DFT results

1. CH3NCH2_ads → CH3NCH_ads + H_ads on silicon-terminated CoSi2(111): harmonic transition-state theory on RPBE//rev-vdW-DF2 log10 of the forward rate constant in s⁻¹ (200 °C) 8.4, log10 of the forward rate constant in s⁻¹ (300 °C) 9.4, log10 of the forward rate constant in s⁻¹ (400 °C) 10.1, log10 of the backward rate constant in s⁻¹ (300 °C, per site at unit coverages) 5.4, log10 of the reaction probability per collision from the gas (300 °C) -4.8